{"formula": "Hf3Nb3B4", "sg": "Amm2", "xc": "r2SCAN", "density [g/cm^3]": 10.50, "average nearest-neighbor distance [Å]": 2.253, "cell length a [Å]": 3.360, "unit-cell parameter b [Å]": 8.997, "lattice parameter c [Å]": 8.972, "mean nearest-neighbour (NN) distance of niobium for a coordination number of 6 [Å]": 2.625}
{"formula": "Ta5NbIn2", "sg": "I4/mmm", "xc": "r2SCAN", "density [g/cm^3]": 13.59, "average nearest-neighbor distance [Å]": 2.868, "cell length a [Å]": 4.857, "lattice parameter c [Å]": 12.71, "mean nearest-neighbour (NN) distance of tantalum for a coordination number of 9 [Å]": 2.899, "mean nearest-neighbour (NN) distance of niobium for a coordination number of 9 [Å]": 2.871}
{"formula": "HfZrTiNi", "sg": "I4/mmm", "xc": "r2SCAN", "density [g/cm^3]": 8.762, "average nearest-neighbor distance [Å]": 2.807, "cell length a [Å]": 4.447, "lattice parameter c [Å]": 14.42, "mean nearest-neighbour (NN) distance of hafnium for a coordination number of 13 [Å]": 2.981, "mean nearest-neighbour (NN) distance of zirconium for a coordination number of 13 [Å]": 2.981}
{"formula": "Zr6MoW3", "sg": "Amm2", "xc": "r2SCAN", "density [g/cm^3]": 10.03, "average nearest-neighbor distance [Å]": 2.837, "cell length a [Å]": 4.794, "unit-cell parameter b [Å]": 4.795, "lattice parameter c [Å]": 17.21, "mean nearest-neighbour (NN) distance of tungsten for a coordination number of 8 [Å]": 2.890}
{"formula": "Co3GaAlIn2", "sg": "C2/m", "xc": "r2SCAN", "density [g/cm^3]": 8.022, "average nearest-neighbor distance [Å]": 2.529, "cell length a [Å]": 5.953, "unit-cell parameter b [Å]": 8.181, "lattice parameter c [Å]": 5.206, "conventional unit-cell parameter β [deg]": 124.7}
{"formula": "Sc2Co3Au4", "sg": "Fmmm", "xc": "r2SCAN", "density [g/cm^3]": 12.20, "average nearest-neighbor distance [Å]": 2.647, "cell length a [Å]": 4.898, "unit-cell parameter b [Å]": 8.669, "lattice parameter c [Å]": 13.53, "mean nearest-neighbour (NN) distance of gold for a coordination number of 13 [Å]": 2.918}
{"formula": "Pt2Co4Ni3IrAl10", "sg": "Cm", "xc": "PBEsol", "density [g/cm^3]": 8.532, "average nearest-neighbor distance [Å]": 2.452, "cell length a [Å]": 16.98, "unit-cell parameter b [Å]": 4.119, "lattice parameter c [Å]": 7.100, "conventional unit-cell parameter β [deg]": 97.63}
{"formula": "In4 Mg1 Mn1 Se8", "sg": "R3m", "xc": "PBEsol", "density [g/cm^3]": 5.485, "average nearest-neighbor distance [Å]": 2.630, "cell length a [Å]": 7.978, "lattice parameter c [Å]": 19.29, "mean nearest-neighbour (NN) distance of selenium for a coordination number of 4 [Å]": 2.688}